r²SCAN gives a C dangling bond (backed by three Si) with B in place of the C near the interface of SiO2 on the polar faces of 4H-SiC (1.0 Å into the 4H-SiC from interface 2, the C face, (000-1), of 4H-SiC against SiO2) (remark: one site in one model; one charge is only metastable; the same calculation in HSE06 missed its lab check) a trap energy E_T − E_V for the -1/-2 transition, with E_V of 4H-SiC of 3.27 eV.